Simulation summary

Calculations on Sr2FeTiO6 in P4/mmm (species: O2, start: crystal) with r2SCANh yield a mass loss as O₂ in the first decomposition step of 1.4 %.